Calculated properties

DFT (r2SCAN) predicts that NbPd5Zn4 (P4/mmm) has a bulk resistivity times mean free path along the axis where the product is largest of 12.5 ×10⁻¹⁶ Ω m².